Computed values

Q: What does r2SCAN+rVV10 give for a neutral Cu vacancy in LuCu2O4 [I41/a] (28-atom cell, from the pure elements) (remark: doubtful: it includes the strain energy of another functional's geometry)?
A: The energy of formation is 2.95 eV.

Task: estimate the MACE-MPA-0 (machine-learned potential) result for neutral $\mathrm{V_{Ta}}$ (site 2 of 3) in trigonal Ta$_{3}$Nb$_{3}$W$_{2}$C$_{4}$ [P3m1] (48 atoms per supercell, pure elements as reference).
Answer: energy of formation 3.84 eV

Q: What does LDA give for neutral $\mathrm{V_{K}}$ in trigonal potassium hexahydridosilicate (54 atoms per supercell, pure elements as reference) (remark: doubtful: it includes the strain energy of another functional's geometry)?
A: The energy of formation is 3.08 eV.

Task: estimate the SevenNet-l3i5+D3(BJ) (machine-learned potential) result for neutral $\mathrm{V_{Ga}}$ in orthorhombic In$_{5}$Ga$_{2}$P$_{2}$As$_{5}$ [Imm2] (28 atoms per supercell, pure elements as reference).
Answer: energy of formation 2.37 eV

Q: What does PBEsol give for a neutral O vacancy (site 9 of 9) in YZr4O9 [P1] (28-atom cell, from the pure elements)?
A: The energy of formation is 6.09 eV.

Q: What does r2SCAN+SOC give for neutral $\mathrm{Nb_{Ta}}$ (site 2 of 2) in trigonal TaNb$_{2}$CN$_{2}$ [P3m1] (48 atoms per supercell, pure elements as reference) (remark: doubtful: it includes the strain energy of another functional's geometry)?
A: The energy of formation is -0.09 eV.

Q: What does PBEsol give for neutral $\mathrm{V_{Ni}}$ (next to 4 Fe, 4 Ni and 4 Pt) in tetragonal Fe$_{2}$Pt$_{3}$Ni$_{3}$ [I4$_{1}$22] (32 atoms per supercell, pure elements as reference)?
A: The energy of formation is 1.67 eV.

Q: What does PBEsol give for neutral $\mathrm{V_{Cu}}$ in orthorhombic Sr$_{2}$CuF$_{6}$ [Cmce] (36 atoms per supercell, pure elements as reference)?
A: The energy of formation is 3.24 eV.

Q: What does r²SCAN give for a neutral Ag vacancy (site 1 of 3) in LaAg5Zn7 [C2] (26-atom cell, from the pure elements)?
A: The energy of formation is 0.23 eV.

Q: What does WC give for neutral $\mathrm{V_{Sb}}$ (site 2 of 6) in orthorhombic ordered In$_{0.875}$Ga$_{0.125}$Sb [Pmm2] (32 atoms per supercell, pure elements as reference) (remark: doubtful: it includes the strain energy of another functional's geometry)?
A: The energy of formation is 2.13 eV.

Q: What does N12 give for neutral $\mathrm{V_{Na}}$ (site 2 of 2) in rhombohedral Na$_{2}$CdSnCl$_{6}$ [R3] (40 atoms per supercell, pure elements as reference) (remark: doubtful: it includes the strain energy of another functional's geometry)?
A: The energy of formation is 3.55 eV.

Q: What does PBEsol give for a neutral La vacancy in LaPdGaN [P4/nmm] (32-atom cell, from the pure elements)?
A: The energy of formation is 4.47 eV.

Q: What does LDA give for neutral $\mathrm{Mg_{Zn}}$ in rhombohedral Mg$_{5}$Zn [R32] (in the zinc-rich limit, using a cell of 48 atoms) (remark: doubtful: it includes the strain energy of another functional's geometry)?
A: The energy of formation is -0.11 eV.

Q: What does PBEsol give for a neutral Bi vacancy (6-fold site) in Rh3Bi2S2 [R-3m] (28-atom cell, from the pure elements)?
A: The energy of formation is 1.94 eV.

Q: What does PBEsol give for a neutral H interstitial in Ti2Ir9Ni [P4/mmm] (48-atom cell, from the pure elements)?
A: The energy of formation is 0.10 eV.

Q: What does r2SCAN+rVV10 give for a neutral Si-on-Mn antisite in LaYMn4Si4 [P4/mmm] (30-atom cell, from the pure elements) (remark: doubtful: it includes the strain energy of another functional's geometry)?
A: The energy of formation is 0.58 eV.